Computed values

crystal  space group  theory  ΔE relative to Pm-3m [meV/atom]
tetragonal Pd3Au  I4/mmm  PBEsol  0.91
tetragonal Cu3Ge  I4/mmm  RPA@r²SCAN  -2.72